{"formula": "HZO", "sg": "Pc", "case": "substitutional Mg on the Hf site complexed with substitutional W on the Hf site, polar orthorhombic phase, Hf and Zr in alternate (001) planes, charge -2, spin 1, about C1 symmetry, nucleus: W with 7 O at 2.02 to 2.29 Å, part of the defect and with the most spin", "xc": "PBEsol on HSE06 geometries", "remark": "transition-metal guests' couplings missed their lab check; much of the isotropic part may be the PAW potential's error; the PAW potential made test molecules' isotropic parts too large; the orbital term is left out, and may be large; the isotropic part lacks core polarization", "isotropic ¹⁸³W hyperfine coupling a [MHz]": -111}
{"formula": "3C-SiC", "sg": "F-43m", "case": "W on Si's site, 3C polytype, charge 0, spin 1, about Td symmetry, nucleus: W with 4 C at 2.03 Å, part of the defect and with the most spin", "xc": "HSE", "remark": "transition-metal guests' couplings missed their lab check; much of the isotropic part may be the PAW potential's error; the PAW potential made test molecules' isotropic parts too large; the orbital term is left out, and may be large; the isotropic part lacks core polarization; in a test radical the isotropic part was over 25% off the all-electron value", "isotropic ¹⁸³W hyperfine coupling a [MHz]": -89.0}